DFT results

1. a single In adatom on bare GaN(10-10): transition-state theory on r2SCAN+rVV10 (remark: this method missed its lab check on barriers; the search for paths was incomplete; a saddle lies slightly off the traced path; the prefactor is assumed, and may be tenfold off) single-path hopping rate in the second most favorable direction at 25 °C 0.00056 s⁻¹, single-path hopping rate in the second most favorable direction at 100 °C 1.2 s⁻¹, single-path hopping rate in the second most favorable direction at 250 °C 7900 s⁻¹, single-path hopping rate in the second most favorable direction at 400 °C 1.1e+06 s⁻¹